DFT results

compound & symmetry & system & method & result \\
\hline
diamond (C) & - & Al_C-O_C complex, charge 0, spin 1/2, about Cs symmetry, nucleus: C with 4 C at 1.53 to 1.54 Å, 3.7 Å from the atom with the most spin, mean of 2 alike & PBEsol on HSE06 geometries & isotropic ¹³C hyperfine coupling a 12.1 MHz; axial ¹³C hyperfine coupling b (A∥ = a + 2b) 1.50 MHz; net spin on the atom (in its Voronoi cell) 0.011 electrons \\
4H-SiC & P63mc & C on Si's site next to interstitial C, 4H polytype, charge +1, spin 1/2, on the quasi-cubic site of Si, about Cs symmetry, nucleus: C with 3 C at 1.40 to 1.47 Å, part of the defect, 1.4 Å from the atom with the most spin & HSE06 & isotropic ¹³C hyperfine coupling a -22.1 MHz; axial ¹³C hyperfine coupling b (A∥ = a + 2b) -1.43 MHz; net spin on the atom (in its Voronoi cell) -0.004 electrons; net s spin on the atom (in its PAW sphere) -0.003 electrons; net p spin on the atom (in its PAW sphere) -0.013 electrons \\